Computed values

| Formula | Space group | Case | Functional | Remark | Result |
|---|---|---|---|---|---|
| Mg3ZnO4 | I4/mmm | (110) surface | the study of adsorption in HSE06+D4 (starting from r²SCAN's structures) | at this coverage | adsorption energy of H by HSE06+D4 -0.63 eV |
| rhombohedral Zn2Mo2Ti5C6 (0001) | R-3m | - | the study of adsorption in HSE06+D4 (starting from r²SCAN's structures) | - | adsorption energy of H by HSE06+D4 -0.43 eV |
| orthorhombic PtSi (011) | Pnma | - | the study of adsorption in HSE06+D4 (starting from r²SCAN's structures) | - | adsorption energy of H by HSE06+D4 -0.93 eV; adsorption energy of CO by HSE06+D4 -0.77 eV; adsorption energy of H less that of CO by HSE06+D4 -0.16 eV |
| rhombohedral Al2Ga2Rh2Mn (01-15) | R-3m | - | the study of adsorption in HSE06+D4 (starting from r²SCAN's structures) | - | adsorption energy of H by HSE06+D4 -0.45 eV |
| triclinic Cs8Mo3O16As (100) | P-1 | - | the study of adsorption in HSE06+D4 (starting from r²SCAN's structures) | - | adsorption energy of H by HSE06+D4 -2.68 eV |
| wurtzite SiC (11-20) | - | slab: large | the study of adsorption in HSE06+D4 (starting from r²SCAN's structures) | - | adsorption energy of H by HSE06+D4 -0.71 eV |
| monoclinic GaCuSi2P4 (010) | Pc | slab: large | the study of adsorption in HSE06+D4 (starting from r²SCAN's structures) | - | adsorption energy of H by HSE06+D4 -0.37 eV |
| trigonal La6SiTe5 (01-14) | P-3m1 | - | the study of adsorption in HSE06+D4 (starting from r²SCAN+D4's structures) | - | adsorption energy of H by HSE06+D4 -0.43 eV |